Computed values

compound, system, functional, remark, Arrhenius activation energy for desorption of the gaseous product at 250 °C [eV], log10 k in s⁻¹ for the product desorption step at 250 °C
a-SiO2 with a surface OH coverage of 4.1 per nm², "reaction C4H11O3Si* + H* → Si(nBu)(OH)3 at a full inhibitor layer of butyltrihydroxysilane (bound by Si(nBu)(OH)3 + H* → SiC4H11O2* + H2O; 2.8 per nm²), 1.45 nm² supercell", transition-state theory on optB88-vdW//r2SCAN+rVV10, r2SCAN+rVV10 missed its lab check on layers' densities and losses; one patch of a glass that a learned potential made; the slab has a lower form, 1.56, 4.3